At the HSE06 level, the (C_O + W_Hf) complex in baddeleyite-type hafnium dioxide (minimum-energy configuration at every charge state) (remark: the supercell may bias an open shell's anisotropy; not checked against measurements) shows a ΔE_form at ε_vol = -1.5% (hydrostatic), q = -1, E_F at VBM of 68 meV, a ΔE_form at ε_vol = +1.5% (hydrostatic), q = -1, E_F at VBM of -45 meV, a formation energy at -2% (001) biaxial strain relative to the unstrained crystal, charge state -1, Fermi level at the valence band maximum of -17 meV, a formation energy at +2% (001) biaxial strain relative to the unstrained crystal, charge state -1, Fermi level at the valence band maximum of 28 meV, a ΔE^f (q = -1, E_F = E_v, σ ∥ [100], ε = -1%) of 43 meV and a ΔE^f (q = -1, E_F = E_v, σ ∥ [100], ε = +1%) of -40 meV.